First-principles data

gaseous BOCl, name: chlorooxoboron
functional: ωB97M-V//ωB97X-D3(BJ)
change in the cation's energy on relaxing from the neutral's geometry: -0.32 eV

gaseous ZrCl3(OSiH3), name: trichloro(siloxo)zirconium
functional: ωB97M-V//ωB97X-D3(BJ)
change in the cation's energy on relaxing from the neutral's geometry: -0.77 eV
change in the anion's energy on relaxing from the neutral's geometry: -0.75 eV